r2SCAN run on Be2VO3F3 in C2, #5 finished: net magnetization = 0.00 μB/atom
r2SCAN run on VMoO5(OH) in P1, #1 finished: heat of formation = -2.01 eV atom⁻¹
r2SCAN run on Mg2Ir3Al2 in I4/mmm, #139 finished: ρ(300 K) = 2.9 μΩ cm
r²SCAN+D4 run on LuOAt in Pmmn, #59 finished: lowest optical phonon frequency at Γ = 18 cm⁻¹, highest phonon frequency at Γ with the non-analytical term correction = 526 cm⁻¹
r²SCAN+rVV10 run on Pd3Tl2Bi in P6/mmm, #191 finished: maximum plasma frequency = 6.70 eV, ratio of the highest to the intermediate plasma energy ħω_p = 1.4
PBEsol run on CaThB4C4 in P4/m, #83, wavelength: 532, thickness: 10 finished: chroma C* = 2, flat-surface solar absorptance = 60 %, visible light transmittance of a film 10 nm thick = 57 %, hyperbolic window width ΔE = 0.00 eV, reflectivity difference ΔR between polarisations at λ = 532 nm = 12 points
r2SCAN run on NaTbW2O8 in P1, #1 finished: highest piezoelectric coupling k² for thickness-longitudinal vibration = 1.3 %, piezoelectric charge coefficient d_33 along the direction of its maximum = 2.6 pC/N, largest e_33 over all crystal orientations = 0.42 C/m², largest thin-film transverse piezoelectric coefficient e31,f = 0.65 C/m², g_33,max = 21.9 mV m/N, maximum piezoelectric energy-harvesting FOM (e31,f)²/(ε_0ε_r) = 3.5 GPa
HSE06 run on Na3AuTe2 in R-3c, #167 finished: calculated smallest direct gap = 3.10 eV
HSE06 run on Sr(BrO3)2·H2O in C2/c, #15 finished: calculated E_gap = 5.94 eV
r²SCAN+rVV10 run on BaTlSn4 in P6/mmm, #191 finished: cell volume per atom = 30.2 Å³ per atom
r²SCAN+D4 run on YBi2O3Cl3 in P2_1/m, #11 (remark: without LO-TO splitting) finished: highest phonon wavenumber at q = 0 (without LO–TO splitting) = 525 cm⁻¹
HSE06 run on TlTaCl6 in C2/c finished: calculated E_gap = 3.79 eV
r2SCAN run on Rb3(N3)Cl2 in C2/m, #12 finished: D_calc = 2.62 g/cc, energy relative to the most stable decomposition products = 16 meV per atom, E_coh per atom = 3.59 eV atom⁻¹
PBEsol run on InPb in R-3m, #166 finished: Allen–Dynes log-average phonon frequency (SOC included) = 4.4 meV, London magnetic penetration depth of the defect-free crystal with spin-orbit coupling (SOC) = 40 nm, superconducting coherence length in the clean limit, including spin-orbit coupling = 103 nm, Fermi-surface variation of the superconducting energy gap Δ, spin-orbit interaction included = 24 %, λ⟨ω²⟩ with SOC = 48 meV²
r2SCAN run on Li2IrTlH6 in R3m, #160 finished: net magnetization = 0.00 μB/atom
HSE06 run on Li2CdSnTe4 in I-42m, #121 finished: calculated E_gap = 1.62 eV
r2SCAN run on PaNi2 in Fd-3m, #227 finished: D_calc = 13.10 g/cc, energy relative to the most stable decomposition products = 50 meV per atom, E_coh per atom = 5.55 eV atom⁻¹, DOS(E_F) = 1.47 per eV per atom
G0W0@PBE run on Rb2HfSe3 in C2/c, #15, start: PBE finished: minimum direct band gap from G0W0 on top of PBE = 2.95 eV, direct–fundamental QP gap difference E_dir − E_g (single-shot GW starting from PBE) = 0.00 eV
r²SCAN+rVV10 run on Cs4BaAs2 in P4_2/mcm, #132 finished: highest hole effective mass in any crystal direction = 1.95 mₑ, splitting between the top two valence bands at the VBM = 0.15 eV, minimum energy separation to the next conduction band for states near the CBM = 0.48 eV, minimum splitting between the top two valence bands near the VBM = 0.09 eV
r2SCAN run on FeInN2 in Pna2_1, #33 finished: net magnetization = 0.00 μB/atom
HSE06 run on Ba2CaF6 in P-62m finished: calculated smallest direct gap = 8.14 eV
HSE06 run on KHF2 in Pnnm, #58 finished: net magnetization = 0.00 μB/atom
r2SCAN run on SnSbTe in P4/nmm, #129 finished: ⟨σ_abs⟩/V over the 700–1350 nm band for a small sphere in H₂O = 2.4 μm² per μm³, ⟨σ_abs⟩/V over the 400–700 nm band for a small sphere in H₂O = 8.4 μm² per μm³
HSE06 run on AgAlSiSe4 in I-4, #82 finished: calculated smallest direct gap = 3.37 eV
r²SCAN+rVV10, from the optical spectrum run on Ti6Si2B in P-62m, #189 finished: plasma frequency of the Drude term = 3.00 eV
r2SCAN run on SmBiO2S in P3m1 finished: smallest principal value of the conduction-band effective mass tensor = 0.55 mₑ, maximum directional electron effective mass = 0.69 mₑ, m*_DOS,e = 1.87 mₑ, CB to CB+1 separation ΔE at the CBM k-point = 1.89 eV, minimum energy separation to the next conduction band for states near the CBM = 1.60 eV, smallest principal effective mass of holes = 0.40 mₑ
r2SCAN run on Hf2N2S in P-3m1, #164 finished: smallest principal value of the conduction-band effective mass tensor = 0.37 mₑ, maximum directional electron effective mass = 0.79 mₑ, m*_DOS,e = 0.74 mₑ, CB to CB+1 separation ΔE at the CBM k-point = 2.19 eV, minimum energy separation to the next conduction band for states near the CBM = 2.06 eV, smallest principal effective mass of holes = 0.35 mₑ
r²SCAN+rVV10 run on ThOS in P4/nmm, #129 finished: D_calc = 8.77 g/cc, energy relative to the most stable decomposition products = -120 meV per atom, E_coh per atom = 7.53 eV atom⁻¹ [expt.: density = 8.78 g/cm³ (PbFCl type, X-ray density)]
r2SCAN run on YCuTe2 in P3m1 finished: highest piezoelectric coupling k² for thickness-longitudinal vibration = 0.7 %, piezoelectric charge coefficient d_33 along the direction of its maximum = 4.1 pC/N, largest e_33 over all crystal orientations = 0.30 C/m², largest thin-film transverse piezoelectric coefficient e31,f = 0.15 C/m², g_33,max = 29.3 mV m/N, maximum piezoelectric energy-harvesting FOM (e31,f)²/(ε_0ε_r) = 0.1 GPa
r2SCAN run on Ce2N2S in P-3m1 finished: D_calc = 6.35 g/cc, energy relative to the most stable decomposition products = -159 meV per atom, E_coh per atom = 6.06 eV atom⁻¹
HSE06 run on Zn(CN)2 in P-43m, #215 finished: calculated E_gap = 7.78 eV
r2SCAN run on Tc2Al3 in P-3m1, #164 finished: net magnetization = 0.00 μB/atom